DFT results

With DFT (r2SCAN), we obtain for HgLi2SnTe4 (space group I-4, no. 82) (temperature: 300, doping: 20) an n-type conductivity mass at 300 K and a doping level of 10²⁰ cm⁻³ of 0.70 m₀, a Nv*K* for electrons (n = 10²⁰ cm⁻³, T = 300 K) of 2.0, a (S²σ)_max for electron doping along the highest-PF axis (CRTA, τ = 10 fs, T = 300 K) of 10.5 μW/(cm K²), a p-type conductivity mass at 300 K and a doping level of 10²⁰ cm⁻³ of 0.67 m₀, a p-type Fermi surface complexity factor Nv*K* at 10²⁰ cm⁻³ and 300 K of 1.9 and a (S²σ)_max for hole doping along the highest-PF axis (CRTA, τ = 10 fs, T = 300 K) of 6.7 μW/(cm K²).
Calculations on ordered Sn0.5Ge0.5I2 (space group P21, no. 4) (temperature: 300, doping: 20) with r²SCAN with spin-orbit coupling yield an n-type conductivity mass at 300 K and a doping level of 10²⁰ cm⁻³ of 0.34 m₀, a peak thermoelectric power factor (PF) for electrons at 300 K with a constant relaxation time of 10 fs of 37.1 μW/(cm K²), a (S²σ)_max for electron doping along the highest-PF axis (CRTA, τ = 10 fs, T = 300 K) of 109.5 μW/(cm K²), a p-type conductivity mass at 300 K and a doping level of 10²⁰ cm⁻³ of 0.59 m₀, a (S²σ)_max for hole doping (CRTA, τ = 10 fs, T = 300 K) of 12.7 μW/(cm K²) and a (S²σ)_max for hole doping along the highest-PF axis (CRTA, τ = 10 fs, T = 300 K) of 33.1 μW/(cm K²).
Calculations on AlGeTbTe (space group P3m1, no. 156) (temperature: 300, doping: 20) with DFT (PBEsol) (remark: 4f levels left out) yield an n-type conductivity mass at 300 K and a doping level of 10²⁰ cm⁻³ of 0.38 m₀, a Nv*K* for electrons (n = 10²⁰ cm⁻³, T = 300 K) of 4.2, a p-type conductivity mass at 300 K and a doping level of 10²⁰ cm⁻³ of 0.30 m₀, a p-type Fermi surface complexity factor Nv*K* at 10²⁰ cm⁻³ and 300 K of 1.5 and a two-signed Seebeck coefficient S (T = 300 K) of 0 uV/K.
With DFT (r2SCAN), we obtain for AlBeCoTi (space group F-43m, no. 216) (temperature: 300, doping: 20) an n-type conductivity mass at 300 K and a doping level of 10²⁰ cm⁻³ of 2.00 m₀, a Nv*K* for electrons (n = 10²⁰ cm⁻³, T = 300 K) of 3.4, a (S²σ)_max for electron doping along the highest-PF axis (CRTA, τ = 10 fs, T = 300 K) of 20.7 μW/(cm K²), a p-type conductivity mass at 300 K and a doping level of 10²⁰ cm⁻³ of 1.16 m₀, a p-type Fermi surface complexity factor Nv*K* at 10²⁰ cm⁻³ and 300 K of 10.4 and a (S²σ)_max for hole doping along the highest-PF axis (CRTA, τ = 10 fs, T = 300 K) of 47.4 μW/(cm K²).
With r²SCAN with spin-orbit coupling, we obtain for Sr2ZnN2 (space group I4/mmm) (temperature: 300, doping: 20) an n-type conductivity mass at 300 K and a doping level of 10²⁰ cm⁻³ of 0.55 m₀, a peak thermoelectric power factor (PF) for electrons at 300 K with a constant relaxation time of 10 fs of 18.3 μW/(cm K²), a (S²σ)_max for electron doping along the highest-PF axis (CRTA, τ = 10 fs, T = 300 K) of 29.6 μW/(cm K²), a p-type conductivity mass at 300 K and a doping level of 10²⁰ cm⁻³ of 1.20 m₀, a (S²σ)_max for hole doping (CRTA, τ = 10 fs, T = 300 K) of 15.3 μW/(cm K²) and a (S²σ)_max for hole doping along the highest-PF axis (CRTA, τ = 10 fs, T = 300 K) of 22.9 μW/(cm K²).
With DFT (r2SCAN), we obtain for Mg5Sb2Si (space group R-3m, no. 166) (temperature: 300, doping: 20) an n-type conductivity mass at 300 K and a doping level of 10²⁰ cm⁻³ of 0.26 m₀, a Nv*K* for electrons (n = 10²⁰ cm⁻³, T = 300 K) of 3.6, a (S²σ)_max for electron doping along the highest-PF axis (CRTA, τ = 10 fs, T = 300 K) of 8.8 μW/(cm K²), a p-type conductivity mass at 300 K and a doping level of 10²⁰ cm⁻³ of 0.49 m₀, a p-type Fermi surface complexity factor Nv*K* at 10²⁰ cm⁻³ and 300 K of 1.0 and a (S²σ)_max for hole doping along the highest-PF axis (CRTA, τ = 10 fs, T = 300 K) of 7.2 μW/(cm K²).
With DFT (r2SCAN), we obtain for CuTe2Y (space group P63mc, no. 186) (temperature: 300, doping: 20) an n-type conductivity mass at 300 K and a doping level of 10²⁰ cm⁻³ of 0.59 m₀, a Nv*K* for electrons (n = 10²⁰ cm⁻³, T = 300 K) of 5.0, a (S²σ)_max for electron doping along the highest-PF axis (CRTA, τ = 10 fs, T = 300 K) of 32.2 μW/(cm K²), a p-type conductivity mass at 300 K and a doping level of 10²⁰ cm⁻³ of 0.41 m₀, a p-type Fermi surface complexity factor Nv*K* at 10²⁰ cm⁻³ and 300 K of 1.6 and a (S²σ)_max for hole doping along the highest-PF axis (CRTA, τ = 10 fs, T = 300 K) of 4.3 μW/(cm K²).
With r²SCAN with spin-orbit coupling, we obtain for Bi2Cd2CsLi (space group P-3m1, no. 164) (temperature: 300, doping: 20) an n-type conductivity mass at 300 K and a doping level of 10²⁰ cm⁻³ of 0.19 m₀, a p-type conductivity mass at 300 K and a doping level of 10²⁰ cm⁻³ of 0.32 m₀, a (S²σ)_max for hole doping (CRTA, τ = 10 fs, T = 300 K) of 18.0 μW/(cm K²) and a (S²σ)_max for hole doping along the highest-PF axis (CRTA, τ = 10 fs, T = 300 K) of 25.0 μW/(cm K²).